Relaxed structures from a DFT study of SiO2 (P41212); α-cristobalite structure, in tension along [110]

They can include metastable forms, forms that only their symmetry keeps from distorting, and reference structures, such as a clean host or a free molecule. Many lattices were held, and may come from another functional.

The crystal (SiO2), relaxed in r2SCAN with its tensile strain held at 1% and its other strains free:
{"group": "C222_1", "cell": {"a": 7.03, "b": 7.099, "c": 6.916}, "sites": [["O", "8c", 0.0652, 0.3276, 0.0692], ["O", "8c", 0.1732, 0.0662, 0.3191], ["Si", "4a", 0.1982, 0.5, 0], ["Si", "4b", 0, 0.1992, 0.25]]}

The crystal (SiO2), relaxed in r2SCAN with its tensile strain held at 2.5% and its other strains free:
{"group": "C222_1", "cell": {"a": 7.024, "b": 7.205, "c": 6.931}, "sites": [["O", "8c", 0.0678, 0.3306, 0.0717], ["O", "8c", 0.1714, 0.0703, 0.3213], ["Si", "4a", 0.2002, 0.5, 0], ["Si", "4b", 0, 0.2026, 0.25]]}

The crystal (SiO2), relaxed in r2SCAN with its tensile strain held at 5% and its other strains free:
{"group": "C222_1", "cell": {"a": 7.033, "b": 7.38, "c": 6.972}, "sites": [["O", "8c", 0.0738, 0.1639, 0.923], ["O", "8c", 0.1673, 0.4219, 0.6735], ["Si", "4a", 0.2051, 0, 0], ["Si", "4b", 0, 0.2909, 0.75]]}

The crystal (SiO2), relaxed in r2SCAN with its tensile strain held at 7.5% and its other strains free:
{"group": "C222_1", "cell": {"a": 7.05, "b": 7.556, "c": 7.016}, "sites": [["O", "8c", 0.081, 0.1579, 0.9167], ["O", "8c", 0.1622, 0.4137, 0.6673], ["Si", "4a", 0.211, 0, 0], ["Si", "4b", 0, 0.2841, 0.75]]}

The crystal (SiO2), relaxed in r2SCAN with its tensile strain held at 10% and its other strains free:
{"group": "C222_1", "cell": {"a": 7.086, "b": 7.732, "c": 7.071}, "sites": [["O", "8c", 0.0908, 0.3494, 0.0919], ["O", "8c", 0.1549, 0.0959, 0.3414], ["Si", "4a", 0.2192, 0.5, 0], ["Si", "4b", 0, 0.224, 0.25]]}

The crystal (SiO2), relaxed in r2SCAN with its tensile strain held at 12.5% and its other strains free:
{"group": "C222_1", "cell": {"a": 7.122, "b": 7.908, "c": 7.123}, "sites": [["O", "8c", 0.1034, 0.3586, 0.1034], ["O", "8c", 0.1448, 0.1072, 0.3532], ["Si", "4a", 0.2302, 0.5, 0], ["Si", "4b", 0, 0.2339, 0.25]]}

The crystal (SiO2), relaxed in r2SCAN with its tensile strain held at 15% and its other strains free:
{"group": "C222_1", "cell": {"a": 7.135, "b": 8.083, "c": 7.126}, "sites": [["O", "8c", 0.1202, 0.1288, 0.8801], ["O", "8c", 0.1298, 0.3787, 0.6301], ["Si", "4a", 0.2454, 0, 0], ["Si", "4b", 0, 0.2536, 0.75]]}

The crystal (SiO2), relaxed in r2SCAN with its tensile strain held at 13.75% and its other strains free:
{"group": "C222_1", "cell": {"a": 7.155, "b": 7.995, "c": 7.152}, "sites": [["O", "8c", 0.1169, 0.3686, 0.1167], ["O", "8c", 0.1328, 0.1184, 0.3667], ["Si", "4a", 0.2424, 0.5, 0], ["Si", "4b", 0, 0.2439, 0.25]]}

The crystal (SiO2), relaxed in r2SCAN with its tensile strain held at 13.13% and its other strains free:
{"group": "C222_1", "cell": {"a": 7.139, "b": 7.952, "c": 7.138}, "sites": [["O", "8c", 0.1091, 0.3627, 0.1089], ["O", "8c", 0.1399, 0.1119, 0.3588], ["Si", "4a", 0.2352, 0.5, 0], ["Si", "4b", 0, 0.238, 0.25]]}

The crystal (SiO2), relaxed in r2SCAN with its tensile strain held at 14.37% and its other strains free:
{"group": "C222_1", "cell": {"a": 7.147, "b": 8.039, "c": 7.149}, "sites": [["O", "8c", 0.123, 0.1265, 0.877], ["O", "8c", 0.127, 0.3765, 0.6271], ["Si", "4a", 0.2481, 0, 0], ["Si", "4b", 0, 0.2515, 0.75]]}

The crystal (SiO2), relaxed in r2SCAN with its tensile strain held at 14.68% and its other strains free:
{"group": "C222_1", "cell": {"a": 7.142, "b": 8.061, "c": 7.141}, "sites": [["O", "8c", 0.1239, 0.1259, 0.3762], ["O", "8c", 0.1261, 0.3759, 0.1262], ["Si", "4a", 0.2489, 0, 0.5], ["Si", "4b", 0, 0.2508, 0.25]]}

The crystal (SiO2), relaxed in r2SCAN with its tensile strain held at 17.5% and its other strains free:
{"group": "C222_1", "cell": {"a": 7.069, "b": 8.259, "c": 7.064}, "sites": [["O", "8c", 0.123, 0.3736, 0.123], ["O", "8c", 0.127, 0.1235, 0.3729], ["Si", "4a", 0.2481, 0.5, 0], ["Si", "4b", 0, 0.2487, 0.25]]}

The crystal (SiO2), relaxed in r2SCAN with its tensile strain held at 16.25% and its other strains free:
{"group": "C222_1", "cell": {"a": 7.098, "b": 8.171, "c": 7.105}, "sites": [["O", "8c", 0.1247, 0.1251, 0.8752], ["O", "8c", 0.1251, 0.3751, 0.6251], ["Si", "4a", 0.2498, 0, 0], ["Si", "4b", 0, 0.2501, 0.75]]}

The crystal (SiO2), relaxed in r2SCAN with its tensile strain held at 15.62% and its other strains free:
{"group": "C222_1", "cell": {"a": 7.121, "b": 8.127, "c": 7.117}, "sites": [["O", "8c", 0.1231, 0.3736, 0.1231], ["O", "8c", 0.1271, 0.1236, 0.3729], ["Si", "4a", 0.2481, 0.5, 0], ["Si", "4b", 0, 0.2486, 0.25]]}

The crystal (SiO2), relaxed in r2SCAN with its tensile strain held at 15.31% and its other strains free:
{"group": "C222_1", "cell": {"a": 7.134, "b": 8.105, "c": 7.121}, "sites": [["O", "8c", 0.1236, 0.1261, 0.8764], ["O", "8c", 0.1265, 0.3761, 0.6265], ["Si", "4a", 0.2486, 0, 0], ["Si", "4b", 0, 0.251, 0.75]]}

The crystal (SiO2), relaxed in r2SCAN with its tensile strain held at 20% and its other strains free:
{"group": "C222_1", "cell": {"a": 7.021, "b": 8.435, "c": 6.994}, "sites": [["O", "8c", 0.1247, 0.3747, 0.1247], ["O", "8c", 0.1258, 0.1247, 0.3744], ["Si", "4a", 0.2495, 0.5, 0], ["Si", "4b", 0, 0.2497, 0.25]]}

The crystal (SiO2), relaxed in r2SCAN with its tensile strain held at 22.5% and its other strains free:
{"group": "C222_1", "cell": {"a": 6.954, "b": 8.61, "c": 6.94}, "sites": [["O", "8c", 0.125, 0.1251, 0.375], ["O", "8c", 0.1252, 0.3751, 0.1253], ["Si", "4a", 0.2499, 0, 0.5], ["Si", "4b", 0, 0.2501, 0.25]]}

The crystal (SiO2), relaxed in r2SCAN with its tensile strain held at 25% and its other strains free:
{"group": "C222_1", "cell": {"a": 6.89, "b": 8.786, "c": 6.886}, "sites": [["O", "8c", 0.124, 0.1258, 0.3761], ["O", "8c", 0.1261, 0.3758, 0.1262], ["Si", "4a", 0.2489, 0, 0.5], ["Si", "4b", 0, 0.2508, 0.25]]}

The crystal (SiO2), relaxed in r2SCAN with its tensile strain held at 27.5% and its other strains free:
{"group": "C222_1", "cell": {"a": 6.835, "b": 8.962, "c": 6.839}, "sites": [["O", "8c", 0.1242, 0.1256, 0.3758], ["O", "8c", 0.1256, 0.3756, 0.1257], ["Si", "4a", 0.2493, 0, 0.5], ["Si", "4b", 0, 0.2506, 0.25]]}

The crystal (SiO2), relaxed in r2SCAN with its tensile strain held at 30% and its other strains free:
{"group": "C222_1", "cell": {"a": 6.78, "b": 9.138, "c": 6.788}, "sites": [["O", "8c", 0.1246, 0.1253, 0.3754], ["O", "8c", 0.1253, 0.3753, 0.1252], ["Si", "4a", 0.2497, 0, 0.5], ["Si", "4b", 0, 0.2503, 0.25]]}

The crystal (SiO2), relaxed in r2SCAN with its tensile strain held at 32.5% and its other strains free:
{"group": "C222_1", "cell": {"a": 6.736, "b": 9.313, "c": 6.741}, "sites": [["O", "8c", 0.1249, 0.375, 0.1248], ["O", "8c", 0.1249, 0.1249, 0.375], ["Si", "4a", 0.25, 0.5, 0], ["Si", "4b", 0, 0.2499, 0.25]]}

The crystal (SiO2), relaxed in r2SCAN with its tensile strain held at 35% and its other strains free:
{"group": "C222_1", "cell": {"a": 6.694, "b": 9.489, "c": 6.703}, "sites": [["O", "8c", 0.1248, 0.1252, 0.3752], ["O", "8c", 0.1252, 0.375, 0.125], ["Si", "4a", 0.2498, 0, 0.5], ["Si", "4b", 0, 0.2502, 0.25]]}

The crystal (SiO2), relaxed in r2SCAN with its tensile strain held at 37.5% and its other strains free:
{"group": "C222_1", "cell": {"a": 6.662, "b": 9.665, "c": 6.657}, "sites": [["O", "8c", 0.1246, 0.3751, 0.1249], ["O", "8c", 0.125, 0.1248, 0.3749], ["Si", "4a", 0.2498, 0.5, 0], ["Si", "4b", 0, 0.2497, 0.25]]}

The crystal (SiO2), relaxed in r2SCAN with its tensile strain held at 40% and its other strains free, with forces of up to 0.12 eV/Å left:
{"group": "C222_1", "cell": {"a": 6.634, "b": 9.841, "c": 6.625}, "sites": [["O", "8c", 0.1244, 0.3752, 0.1249], ["O", "8c", 0.1251, 0.1246, 0.3748], ["Si", "4a", 0.2497, 0.5, 0], ["Si", "4b", 0, 0.2495, 0.25]]}

The crystal (SiO2), relaxed in r2SCAN with its tensile strain held at 42.5% and its other strains free:
{"group": "C222_1", "cell": {"a": 6.599, "b": 10.016, "c": 6.591}, "sites": [["O", "8c", 0.1248, 0.1248, 0.8749], ["O", "8c", 0.1249, 0.3751, 0.625], ["Si", "4a", 0.25, 0, 0], ["Si", "4b", 0, 0.2502, 0.75]]}

The crystal (SiO2), relaxed in r2SCAN with its tensile strain held at 45% and its other strains free:
{"group": "C222_1", "cell": {"a": 6.572, "b": 10.192, "c": 6.565}, "sites": [["O", "8c", 0.1249, 0.125, 0.3751], ["O", "8c", 0.1251, 0.375, 0.1251], ["Si", "4a", 0.2499, 0, 0.5], ["Si", "4b", 0, 0.25, 0.25]]}

The crystal (SiO2), relaxed in r2SCAN with its tensile strain held at 47.5% and its other strains free:
{"group": "C222_1", "cell": {"a": 6.553, "b": 10.368, "c": 6.548}, "sites": [["O", "8c", 0.1249, 0.3749, 0.125], ["O", "8c", 0.1251, 0.125, 0.375], ["Si", "4a", 0.25, 0.5, 0], ["Si", "4b", 0, 0.2499, 0.25]]}

The crystal (SiO2), relaxed in r2SCAN with its tensile strain held at 50% and its other strains free:
{"group": "C222_1", "cell": {"a": 6.532, "b": 10.543, "c": 6.526}, "sites": [["O", "8c", 0.1246, 0.1251, 0.3752], ["O", "8c", 0.1252, 0.3752, 0.1252], ["Si", "4a", 0.2496, 0, 0.5], ["Si", "4b", 0, 0.2502, 0.25]]}

The crystal (SiO2), relaxed in r2SCAN with its tensile strain held at 52.5% and its other strains free:
{"group": "C222_1", "cell": {"a": 6.516, "b": 10.719, "c": 6.513}, "sites": [["O", "8c", 0.1243, 0.3745, 0.1244], ["O", "8c", 0.1257, 0.1248, 0.3746], ["Si", "4a", 0.2493, 0.5, 0], ["Si", "4b", 0, 0.2495, 0.25]]}

The crystal (SiO2), relaxed in r2SCAN with its tensile strain held at 55% and its other strains free:
{"group": "C222_1", "cell": {"a": 6.505, "b": 10.895, "c": 6.507}, "sites": [["O", "8c", 0.1235, 0.374, 0.1237], ["O", "8c", 0.1265, 0.1245, 0.3742], ["Si", "4a", 0.2484, 0.5, 0], ["Si", "4b", 0, 0.2489, 0.25]]}

The crystal (SiO2), relaxed in r2SCAN with its tensile strain held at 57.5% and its other strains free:
{"group": "C222_1", "cell": {"a": 6.494, "b": 11.071, "c": 6.496}, "sites": [["O", "8c", 0.124, 0.3744, 0.1241], ["O", "8c", 0.1257, 0.1246, 0.3746], ["Si", "4a", 0.2491, 0.5, 0], ["Si", "4b", 0, 0.2494, 0.25]]}

The crystal (SiO2), relaxed in r2SCAN with its tensile strain held at 60% and its other strains free:
{"group": "C222_1", "cell": {"a": 6.486, "b": 11.246, "c": 6.485}, "sites": [["O", "8c", 0.1246, 0.1254, 0.3756], ["O", "8c", 0.125, 0.3754, 0.1251], ["Si", "4a", 0.2498, 0, 0.5], ["Si", "4b", 0, 0.2502, 0.25]]}

The crystal (SiO2), relaxed in r2SCAN with its tensile strain held at 62.5% and its other strains free:
{"group": "C222_1", "cell": {"a": 6.471, "b": 11.422, "c": 6.472}, "sites": [["O", "8c", 0.1242, 0.3741, 0.1238], ["O", "8c", 0.1252, 0.1241, 0.3744], ["Si", "4a", 0.2494, 0.5, 0], ["Si", "4b", 0, 0.2495, 0.25]]}

The crystal (SiO2), relaxed in r2SCAN with its tensile strain held at 57.5% and its other strains free, with forces of up to 0.11 eV/Å left:
{"group": "C222_1", "cell": {"a": 5.206, "b": 11.071, "c": 6.77}, "sites": [["O", "8c", 0.1649, 0.3112, 0.1125], ["O", "8c", 0.1977, 0.0837, 0.3188], ["Si", "4a", 0.2246, 0.5, 0], ["Si", "4b", 0, 0.2199, 0.25]]}

The crystal (SiO2), relaxed in r2SCAN with its tensile strain held at 56.25% and its other strains free:
{"group": "C222_1", "cell": {"a": 6.502, "b": 10.983, "c": 6.501}, "sites": [["O", "8c", 0.1244, 0.3746, 0.1244], ["O", "8c", 0.1253, 0.1247, 0.3748], ["Si", "4a", 0.2495, 0.5, 0], ["Si", "4b", 0, 0.2497, 0.25]]}

The crystal (SiO2), relaxed in r2SCAN with its tensile strain held at 55% and its other strains free, with forces of up to 0.11 eV/Å left:
{"group": "C222_1", "cell": {"a": 5.256, "b": 10.895, "c": 6.825}, "sites": [["O", "8c", 0.1659, 0.3222, 0.1195], ["O", "8c", 0.1938, 0.0887, 0.3215], ["Si", "4a", 0.2273, 0.5, 0], ["Si", "4b", 0, 0.2244, 0.25]]}

The crystal (SiO2), relaxed in r2SCAN with its tensile strain held at 53.75% and its other strains free:
{"group": "C222_1", "cell": {"a": 6.518, "b": 10.807, "c": 6.507}, "sites": [["O", "8c", 0.1236, 0.1253, 0.3758], ["O", "8c", 0.1261, 0.3757, 0.1259], ["Si", "4a", 0.2487, 0, 0.5], ["Si", "4b", 0, 0.2508, 0.25]]}

The crystal (SiO2), relaxed in PBEsol with its tensile strain held at 1% and its other strains free:
{"group": "C222_1", "cell": {"a": 7.109, "b": 7.176, "c": 7.018}, "sites": [["O", "8c", 0.07, 0.3308, 0.0727], ["O", "8c", 0.1699, 0.0709, 0.3226], ["Si", "4a", 0.2029, 0.5, 0], ["Si", "4b", 0, 0.2037, 0.25]]}

The crystal (SiO2), relaxed in PBEsol with its tensile strain held at 2.5% and its other strains free:
{"group": "C222_1", "cell": {"a": 7.111, "b": 7.282, "c": 7.038}, "sites": [["O", "8c", 0.0733, 0.3341, 0.0757], ["O", "8c", 0.1677, 0.0755, 0.3255], ["Si", "4a", 0.2055, 0.5, 0], ["Si", "4b", 0, 0.2075, 0.25]]}

The crystal (SiO2), relaxed in PBEsol with its tensile strain held at 5% and its other strains free:
{"group": "C222_1", "cell": {"a": 7.125, "b": 7.46, "c": 7.079}, "sites": [["O", "8c", 0.08, 0.3401, 0.0818], ["O", "8c", 0.1629, 0.0837, 0.3313], ["Si", "4a", 0.2109, 0.5, 0], ["Si", "4b", 0, 0.2143, 0.25]]}

The crystal (SiO2), relaxed in PBEsol with its tensile strain held at 7.5% and its other strains free:
{"group": "C222_1", "cell": {"a": 7.139, "b": 7.638, "c": 7.114}, "sites": [["O", "8c", 0.0877, 0.3464, 0.0886], ["O", "8c", 0.1573, 0.0921, 0.3382], ["Si", "4a", 0.2171, 0.5, 0], ["Si", "4b", 0, 0.2212, 0.25]]}

The crystal (SiO2), relaxed in PBEsol with its tensile strain held at 10% and its other strains free:
{"group": "C222_1", "cell": {"a": 7.167, "b": 7.815, "c": 7.157}, "sites": [["O", "8c", 0.0981, 0.3544, 0.0982], ["O", "8c", 0.1491, 0.1021, 0.3479], ["Si", "4a", 0.2259, 0.5, 0], ["Si", "4b", 0, 0.2297, 0.25]]}

The crystal (SiO2), relaxed in PBEsol with its tensile strain held at 12.5% and its other strains free:
{"group": "C222_1", "cell": {"a": 7.187, "b": 7.993, "c": 7.188}, "sites": [["O", "8c", 0.1124, 0.3651, 0.112], ["O", "8c", 0.137, 0.1146, 0.3619], ["Si", "4a", 0.2384, 0.5, 0], ["Si", "4b", 0, 0.2406, 0.25]]}

The crystal (SiO2), relaxed in PBEsol with its tensile strain held at 15% and its other strains free:
{"group": "C222_1", "cell": {"a": 7.144, "b": 8.171, "c": 7.15}, "sites": [["O", "8c", 0.1247, 0.1254, 0.3754], ["O", "8c", 0.1254, 0.3754, 0.1255], ["Si", "4a", 0.2497, 0, 0.5], ["Si", "4b", 0, 0.2504, 0.25]]}

The crystal (SiO2), relaxed in PBEsol with its tensile strain held at 17.5% and its other strains free:
{"group": "C222_1", "cell": {"a": 7.084, "b": 8.348, "c": 7.079}, "sites": [["O", "8c", 0.124, 0.1257, 0.3761], ["O", "8c", 0.1257, 0.3756, 0.1257], ["Si", "4a", 0.2491, 0, 0.5], ["Si", "4b", 0, 0.2506, 0.25]]}

The crystal (SiO2), relaxed in PBEsol with its tensile strain held at 16.25% and its other strains free:
{"group": "C222_1", "cell": {"a": 7.113, "b": 8.259, "c": 7.116}, "sites": [["O", "8c", 0.1243, 0.1256, 0.3758], ["O", "8c", 0.1257, 0.3756, 0.1257], ["Si", "4a", 0.2493, 0, 0.5], ["Si", "4b", 0, 0.2505, 0.25]]}

The crystal (SiO2), relaxed in PBEsol with its tensile strain held at 15.62% and its other strains free:
{"group": "C222_1", "cell": {"a": 7.131, "b": 8.215, "c": 7.134}, "sites": [["O", "8c", 0.1244, 0.1256, 0.3758], ["O", "8c", 0.1256, 0.3755, 0.1257], ["Si", "4a", 0.2494, 0, 0.5], ["Si", "4b", 0, 0.2505, 0.25]]}

The crystal (SiO2), relaxed in PBEsol with its tensile strain held at 20% and its other strains free:
{"group": "C222_1", "cell": {"a": 7.019, "b": 8.526, "c": 7.013}, "sites": [["O", "8c", 0.1245, 0.1253, 0.3754], ["O", "8c", 0.1252, 0.3753, 0.1251], ["Si", "4a", 0.2496, 0, 0.5], ["Si", "4b", 0, 0.2503, 0.25]]}

The crystal (SiO2), relaxed in PBEsol with its tensile strain held at 22.5% and its other strains free:
{"group": "C222_1", "cell": {"a": 6.958, "b": 8.703, "c": 6.956}, "sites": [["O", "8c", 0.1249, 0.375, 0.1249], ["O", "8c", 0.125, 0.1249, 0.375], ["Si", "4a", 0.25, 0.5, 0], ["Si", "4b", 0, 0.25, 0.25]]}

The crystal (SiO2), relaxed in PBEsol with its tensile strain held at 25% and its other strains free:
{"group": "F222", "cell": {"a": 6.9, "b": 6.904, "c": 8.881}, "sites": [["O", "16k", 0.1251, 0.1249, 0.625], ["Si", "4b", 0, 0, 0.5], ["Si", "4d", 0.25, 0.25, 0.75]]}

The crystal (SiO2), relaxed in PBEsol with its tensile strain held at 27.5% and its other strains free:
{"group": "C222_1", "cell": {"a": 6.847, "b": 9.059, "c": 6.848}, "sites": [["O", "8c", 0.125, 0.3751, 0.1251], ["O", "8c", 0.1252, 0.1249, 0.3748], ["Si", "4a", 0.2499, 0.5, 0], ["Si", "4b", 0, 0.25, 0.25]]}

The crystal (SiO2), relaxed in PBEsol with its tensile strain held at 30% and its other strains free:
{"group": "C222_1", "cell": {"a": 6.799, "b": 9.236, "c": 6.793}, "sites": [["O", "8c", 0.125, 0.1254, 0.3752], ["O", "8c", 0.1254, 0.3749, 0.1252], ["Si", "4a", 0.2498, 0, 0.5], ["Si", "4b", 0, 0.2501, 0.25]]}

The crystal (SiO2), relaxed in PBEsol with its tensile strain held at 32.5% and its other strains free:
{"group": "C222_1", "cell": {"a": 6.755, "b": 9.414, "c": 6.749}, "sites": [["O", "8c", 0.1245, 0.3745, 0.1244], ["O", "8c", 0.1256, 0.1247, 0.3745], ["Si", "4a", 0.2495, 0.5, 0], ["Si", "4b", 0, 0.2496, 0.25]]}

The crystal (SiO2), relaxed in PBEsol with its tensile strain held at 35% and its other strains free:
{"group": "C222_1", "cell": {"a": 6.712, "b": 9.591, "c": 6.707}, "sites": [["O", "8c", 0.1245, 0.3741, 0.1241], ["O", "8c", 0.126, 0.1248, 0.3744], ["Si", "4a", 0.2492, 0.5, 0], ["Si", "4b", 0, 0.2494, 0.25]]}

The crystal (SiO2), relaxed in PBEsol with its tensile strain held at 37.5% and its other strains free:
{"group": "C222_1", "cell": {"a": 6.67, "b": 9.769, "c": 6.666}, "sites": [["O", "8c", 0.1248, 0.3746, 0.1247], ["O", "8c", 0.1255, 0.1249, 0.3747], ["Si", "4a", 0.2496, 0.5, 0], ["Si", "4b", 0, 0.2497, 0.25]]}

The crystal (SiO2), relaxed in PBEsol with its tensile strain held at 40% and its other strains free:
{"group": "F222", "cell": {"a": 6.633, "b": 6.636, "c": 9.947}, "sites": [["O", "16k", 0.1249, 0.1251, 0.875], ["Si", "4a", 0, 0, 0], ["Si", "4d", 0.25, 0.25, 0.75]]}

The crystal (SiO2), relaxed in PBEsol with its tensile strain held at 42.5% and its other strains free:
{"group": "C222_1", "cell": {"a": 6.612, "b": 10.124, "c": 6.609}, "sites": [["O", "8c", 0.1251, 0.375, 0.1252], ["O", "8c", 0.1251, 0.125, 0.375], ["Si", "4a", 0.25, 0.5, 0], ["Si", "4b", 0, 0.2499, 0.25]]}

The crystal (SiO2), relaxed in PBEsol with its tensile strain held at 45% and its other strains free:
{"group": "C222_1", "cell": {"a": 6.584, "b": 10.302, "c": 6.586}, "sites": [["O", "8c", 0.1249, 0.1251, 0.375], ["O", "8c", 0.1254, 0.375, 0.1251], ["Si", "4a", 0.2497, 0, 0.5], ["Si", "4b", 0, 0.2503, 0.25]]}

The crystal (SiO2), relaxed in PBEsol with its tensile strain held at 47.5% and its other strains free:
{"group": "C222_1", "cell": {"a": 6.564, "b": 10.48, "c": 6.562}, "sites": [["O", "8c", 0.1245, 0.3749, 0.125], ["O", "8c", 0.1256, 0.1248, 0.3746], ["Si", "4a", 0.2494, 0.5, 0], ["Si", "4b", 0, 0.2494, 0.25]]}

The crystal (SiO2), relaxed in PBEsol with its tensile strain held at 50% and its other strains free:
{"group": "C222_1", "cell": {"a": 6.551, "b": 10.657, "c": 6.549}, "sites": [["O", "8c", 0.1242, 0.3748, 0.1247], ["O", "8c", 0.1259, 0.1246, 0.3743], ["Si", "4a", 0.2491, 0.5, 0], ["Si", "4b", 0, 0.2492, 0.25]]}

The crystal (SiO2), relaxed in PBEsol with its tensile strain held at 52.5% and its other strains free:
{"group": "C222_1", "cell": {"a": 6.533, "b": 10.835, "c": 6.533}, "sites": [["O", "8c", 0.1246, 0.3749, 0.1249], ["O", "8c", 0.1256, 0.1248, 0.3745], ["Si", "4a", 0.2495, 0.5, 0], ["Si", "4b", 0, 0.2496, 0.25]]}

The crystal (SiO2), relaxed in PBEsol with its tensile strain held at 57.5% and its other strains free:
{"group": "C222_1", "cell": {"a": 6.498, "b": 11.19, "c": 6.498}, "sites": [["O", "8c", 0.1252, 0.1251, 0.3748], ["O", "8c", 0.1253, 0.3751, 0.1253], ["Si", "4a", 0.2499, 0, 0.5], ["Si", "4b", 0, 0.2501, 0.25]]}

The crystal (SiO2), relaxed in PBEsol with its tensile strain held at 55% and its other strains free:
{"group": "C222_1", "cell": {"a": 6.515, "b": 11.012, "c": 6.516}, "sites": [["O", "8c", 0.1252, 0.375, 0.1252], ["O", "8c", 0.1252, 0.125, 0.3748], ["Si", "4a", 0.25, 0.5, 0], ["Si", "4b", 0, 0.25, 0.25]]}

The crystal (SiO2), relaxed in RPBE with its tensile strain held at 1% and its other strains free:
{"group": "C222_1", "cell": {"a": 7.256, "b": 7.334, "c": 7.186}, "sites": [["O", "8c", 0.08, 0.3378, 0.081], ["O", "8c", 0.1629, 0.0809, 0.3309], ["Si", "4a", 0.2114, 0.5, 0], ["Si", "4b", 0, 0.2122, 0.25]]}

The crystal (SiO2), relaxed in RPBE with its tensile strain held at 2.5% and its other strains free:
{"group": "C222_1", "cell": {"a": 7.247, "b": 7.442, "c": 7.19}, "sites": [["O", "8c", 0.0829, 0.3408, 0.0837], ["O", "8c", 0.1609, 0.0849, 0.3334], ["Si", "4a", 0.2136, 0.5, 0], ["Si", "4b", 0, 0.2154, 0.25]]}

The crystal (SiO2), relaxed in RPBE with its tensile strain held at 5% and its other strains free:
{"group": "C222_1", "cell": {"a": 7.237, "b": 7.624, "c": 7.205}, "sites": [["O", "8c", 0.0887, 0.3463, 0.0893], ["O", "8c", 0.1565, 0.0921, 0.3389], ["Si", "4a", 0.2184, 0.5, 0], ["Si", "4b", 0, 0.2214, 0.25]]}

The crystal (SiO2), relaxed in RPBE with its tensile strain held at 7.5% and its other strains free:
{"group": "C222_1", "cell": {"a": 7.235, "b": 7.805, "c": 7.218}, "sites": [["O", "8c", 0.096, 0.3525, 0.096], ["O", "8c", 0.1509, 0.0998, 0.3457], ["Si", "4a", 0.2243, 0.5, 0], ["Si", "4b", 0, 0.2279, 0.25]]}

The crystal (SiO2), relaxed in RPBE with its tensile strain held at 10% and its other strains free:
{"group": "C222_1", "cell": {"a": 7.234, "b": 7.987, "c": 7.228}, "sites": [["O", "8c", 0.1051, 0.3597, 0.1047], ["O", "8c", 0.1434, 0.1084, 0.3545], ["Si", "4a", 0.2321, 0.5, 0], ["Si", "4b", 0, 0.2352, 0.25]]}

The crystal (SiO2), relaxed in RPBE with its tensile strain held at 12.5% and its other strains free:
{"group": "C222_1", "cell": {"a": 7.227, "b": 8.169, "c": 7.228}, "sites": [["O", "8c", 0.12, 0.371, 0.1197], ["O", "8c", 0.1299, 0.121, 0.3697], ["Si", "4a", 0.2453, 0.5, 0], ["Si", "4b", 0, 0.2464, 0.25]]}

The crystal (SiO2), relaxed in RPBE with its tensile strain held at 11.25% and its other strains free:
{"group": "C222_1", "cell": {"a": 7.241, "b": 8.078, "c": 7.242}, "sites": [["O", "8c", 0.1139, 0.3663, 0.1134], ["O", "8c", 0.1356, 0.1159, 0.3634], ["Si", "4a", 0.2398, 0.5, 0], ["Si", "4b", 0, 0.2418, 0.25]]}

The crystal (SiO2), relaxed in RPBE with its tensile strain held at 15% and its other strains free:
{"group": "C222_1", "cell": {"a": 7.163, "b": 8.35, "c": 7.163}, "sites": [["O", "8c", 0.1245, 0.1254, 0.3755], ["O", "8c", 0.1254, 0.3754, 0.1255], ["Si", "4a", 0.2495, 0, 0.5], ["Si", "4b", 0, 0.2504, 0.25]]}

The crystal (SiO2), relaxed in RPBE with its tensile strain held at 13.75% and its other strains free:
{"group": "C222_1", "cell": {"a": 7.195, "b": 8.259, "c": 7.194}, "sites": [["O", "8c", 0.1237, 0.3742, 0.1237], ["O", "8c", 0.1262, 0.1242, 0.3737], ["Si", "4a", 0.2489, 0.5, 0], ["Si", "4b", 0, 0.2492, 0.25]]}

The crystal (SiO2), relaxed in RPBE with its tensile strain held at 17.5% and its other strains free:
{"group": "Fddd", "origin": 2, "cell": {"a": 7.098, "b": 7.102, "c": 8.532}, "sites": [["O", "16d", 0, 0, 0.5], ["Si", "8b", 0.125, 0.125, 0.625]]}

The crystal (SiO2), relaxed in RPBE with its tensile strain held at 20% and its other strains free:
{"group": "C222_1", "cell": {"a": 7.035, "b": 8.713, "c": 7.039}, "sites": [["O", "8c", 0.1242, 0.3745, 0.1242], ["O", "8c", 0.1257, 0.1245, 0.3743], ["Si", "4a", 0.2493, 0.5, 0], ["Si", "4b", 0, 0.2495, 0.25]]}

The crystal (SiO2), relaxed in RPBE with its tensile strain held at 22.5% and its other strains free:
{"group": "C222_1", "cell": {"a": 6.979, "b": 8.895, "c": 6.983}, "sites": [["O", "8c", 0.1237, 0.126, 0.8764], ["O", "8c", 0.1263, 0.3758, 0.6263], ["Si", "4a", 0.2488, 0, 0], ["Si", "4b", 0, 0.2508, 0.75]]}

The crystal (SiO2), relaxed in RPBE with its tensile strain held at 25% and its other strains free:
{"group": "C222_1", "cell": {"a": 6.924, "b": 9.076, "c": 6.926}, "sites": [["O", "8c", 0.1244, 0.3746, 0.1244], ["O", "8c", 0.1256, 0.1246, 0.3744], ["Si", "4a", 0.2495, 0.5, 0], ["Si", "4b", 0, 0.2496, 0.25]]}

The crystal (SiO2), relaxed in RPBE with its tensile strain held at 27.5% and its other strains free:
{"group": "C222_1", "cell": {"a": 6.875, "b": 9.258, "c": 6.874}, "sites": [["O", "8c", 0.125, 0.3751, 0.125], ["O", "8c", 0.125, 0.1251, 0.375], ["Si", "4a", 0.25, 0.5, 0], ["Si", "4b", 0, 0.25, 0.25]]}

The crystal (SiO2), relaxed in RPBE with its tensile strain held at 30% and its other strains free:
{"group": "C222_1", "cell": {"a": 6.831, "b": 9.439, "c": 6.828}, "sites": [["O", "8c", 0.1245, 0.3747, 0.1245], ["O", "8c", 0.1255, 0.1246, 0.3744], ["Si", "4a", 0.2495, 0.5, 0], ["Si", "4b", 0, 0.2496, 0.25]]}

The crystal (SiO2), relaxed in RPBE with its tensile strain held at 32.5% and its other strains free:
{"group": "C222_1", "cell": {"a": 6.796, "b": 9.621, "c": 6.792}, "sites": [["O", "8c", 0.1236, 0.1257, 0.8762], ["O", "8c", 0.1261, 0.3762, 0.6264], ["Si", "4a", 0.2488, 0, 0], ["Si", "4b", 0, 0.2509, 0.75]]}
